Computed values

1. ordered CaAl1.5Ga2.5 (space group Amm2, no. 38): HSE (remark: doubtful: it includes the strain energy of another functional's geometry) ΔE relative to the C222 configuration 58.11 meV per atom
2. ordered MnAl1.5Ga1.5 (space group P2/m, no. 10): LDA (remark: doubtful: it includes the strain energy of another functional's geometry) ΔE relative to the C222 configuration 5.032 meV per atom
3. CdHg2Mg2Te5 (space group F222, no. 22): GGA-PBEsol ΔE relative to the C222 configuration -2.739 meV per atom
4. STe2Zn3 (space group C222, no. 21), P2 ordering: LDA (remark: doubtful: it includes the strain energy of another functional's geometry) ΔE relative to the C222 configuration 0.051 meV per atom
5. TaNb2Si6 (space group I212121), I212121 order with 67% unlike pairs: vdW-DF-cx (remark: doubtful: it includes the strain energy of another functional's geometry) ΔE relative to the C222 configuration 0.030 meV per atom